Calculated properties

Compound & Space group & Case & measured & Functional & Remark & CBM effective mass [m0] \\
\hline
ordered Cd$_{0.75}$Zn$_{0.25}$Se & P2$_{1}$ & +1.5% uniaxial strain along [001] & - & DFT (PBE) & - & 0.08 \\
LaScGa2O6 & I-42m & - & - & r2SCAN+rVV10 & - & 1.49 \\
titania & P3$_{2}$21 & +1.2% biaxial strain in the (11-20) plane & unstrained TiO2 (anatase, I41/amd): electron mass = 1 m_e (smallest effective mass, slightly oxygen-deficient) & GFN1-xTB (tight binding) & - & 2.09 \\
Mg$_{5}$ZnS$_{6}$ & C2/m & +1% uniaxial strain along [100] & - & DFT (PBEsol) & - & 0.38 \\
KBiTi$_{2}$O$_{6}$ & I$\bar{4}$2m & - & - & r2SCAN+rVV10 & doubtful & 1.23 \\
Na5LiS6 & Amm2 & - & - & r2SCAN meta-GGA & - & 0.39 \\
ordered PbS$_{0.5}$Se$_{0.5}$ & Amm2 & - & - & DFT-LDA & - & 0.15 \\
α-tungstic oxide & P4/nmm & +1.5% shear strain between [001] and [110] & unstrained WO3 (P21/c): electron mass = 0.9 m_e (298 K, approximate value) & GLLB-SC & doubtful & 0.37 \\
Sb4Se3Te3 & Pmn21 & +0.5% biaxial strain in the (010) plane & - & DFT-LDA & doubtful: the gap is so narrow that the bands may be inverted & 0.11 \\
Ba2ScTaO6 & Pmm2 & -3% uniaxial strain along [100] & - & rSCAN & doubtful & 0.90 \\
ordered W$_{0.5}$Mo$_{0.5}$Te$_{2}$ & Pmmn & +0.75% uniaxial strain along [001] & - & rVV10 & doubtful & 0.55 \\
gallium orthophosphate & C222$_{1}$ & +1.6% uniaxial strain along [010] & - & DFT (PBEsol) & - & 0.54 \\
ordered Sn$_{0.125}$Si$_{0.375}$Ge$_{0.5}$ & P$\bar{4}$3m & - & - & DFT (PBEsol) & doubtful: the gap is so narrow that the bands may be inverted & 0.08 \\
Ba$_{2}$CaTi$_{3}$O$_{9}$ & P$\bar{3}$m1 & - & - & DFT (PBEsol) & - & 0.56 \\
6H-SiC & P63mc & +1.8% shear strain between [11-20] and [0001] & unstrained SiC (6H, P63mc): electron mass = 0.69 m_e & GFN1-xTB (tight binding) & doubtful & 0.62 \\
ScLuAl$_{2}$O$_{6}$ & P2$_{1}$/c & - & - & DFT (PBEsol) & - & 0.43 \\
MgZnO2 & Cm & -1.2% uniaxial strain along [010] & - & r2SCAN meta-GGA & - & 0.30 \\
Li$_{2}$TaAsO$_{6}$ & R$\bar{3}$ & - & - & PBE+U & - & 0.68 \\
minrecordite (CaZnC$_{2}$O$_{6}$) & - & - & - & DFT (PBEsol) & - & 1.02 \\
orthorhombic tridymite (silicon dioxide) & C222$_{1}$ & - & SiO2 (amorphous): electron mass = 0.5 m_e (film, tunnelling effective mass, thermally grown thin oxide, Fowler-Nordheim tunnelling) & RPBE & - & 6.79 \\
TiSn$_{2}$S$_{4}$Se$_{2}$ & - & two-dimensional structure & - & WC & doubtful: the gap is so narrow that the bands may be inverted & 0.78 \\
sodium lanthanum titanate & Pmm2 & at 5 GPa & - & r2SCAN meta-GGA & doubtful & 0.62 \\
ScGaN2 & R-3m & +3% uniaxial strain along [11-20] & - & DFT (PBEsol) & doubtful & 0.51 \\
AlBAs$_{2}$ & I2$_{1}$2$_{1}$2$_{1}$ & -1% uniaxial strain along [001] & - & LAK & - & 0.38 \\
ordered Mg$_{0.5}$Zn$_{0.5}$B$_{2}$C$_{2}$ & P2/m & - & - & DFT (PBE) & - & 0.42 \\
YSc$_{2}$InN$_{4}$ & P2/m & -1% uniaxial strain along [001] & - & DFT (PBEsol) & - & 0.28 \\
Cs$_{2}$CuBiF$_{6}$ & Fm$\bar{3}$m & - & - & DFT (PBEsol) & - & 0.80 \\
ordered W$_{0.75}$Mo$_{0.25}$S$_{2}$ & Imm2 & -1% uniaxial strain along [100] & - & vdW-DF-cx & doubtful & 0.53 \\
ordered Ba$_{0.5}$Sr$_{0.5}$HfO$_{3}$ & P4/mmm & +2% biaxial strain in the (100) plane & - & DFT (PBEsol) & - & 0.48 \\
HfPtS$_{2}$Se$_{2}$ & - & two-dimensional structure, +3.2% biaxial strain in its plane & - & SCAN & - & 0.38 \\
ordered AlP$_{0.5}$As$_{0.5}$ & Cm & +1.6% biaxial strain in the (001) plane, other dimensions held & - & DFT (PBE) & doubtful & 0.34 \\
Al$_{2}$Ge$_{2}$O$_{7}$ & C2/c & - & - & DFT (PBE) & - & 0.38 \\